Simulation summary

## InGaAl4As6 [Cm]
DFT-PBEsol results
theoretical band gap E_g: 0.90 eV

## Pb3SnS3Se [R3m], (11-20) face, 10.4 Å film
DFT-r2SCAN results
remark: doubtful: the cell's symmetry or starting geometry may have kept it from a lower structure
theoretical band gap E_g: 0.88 eV

## Ta3Ni2 [I4/mmm]
HSEsol results
theoretical band gap E_g: 0.00 eV

## Sr8N4O [F-43m], (001) surface, 16.2 Å film
DFT-HSE06 results
theoretical band gap E_g: 0.00 eV

## Cd2Sn2P3Sb [C2]
r²SCAN50 results
theoretical band gap E_g: 2.72 eV

## KNaSmTaO5 [P4/nmm], (100) face, 5.7 Å film
HSE12 results
theoretical band gap E_g: 4.58 eV

## TaNi2 [Fmmm]
vdW-DF2 results
theoretical band gap E_g: 0.00 eV

## Rb2SrCr2O8 [R-3m]
revTPSS results
theoretical band gap E_g: 3.11 eV

## ScHfRuCo [P4mm], (110) face, 8.9 Å film
DFT-PBEsol results
theoretical band gap E_g: 0.00 eV

## ScAlGe [C2/m], (100) face, 16.4 Å film
DFT-PBEsol results
theoretical band gap E_g: 0.00 eV

## TiAlN [I-4m2], (100) face, 8.3 Å film
rMS-RPBEl results
theoretical band gap E_g: 0.00 eV

## NiAgSe3 [C2/m], (010) surface, 11.6 Å film
DFT-r2SCAN results
theoretical band gap E_g: 0.00 eV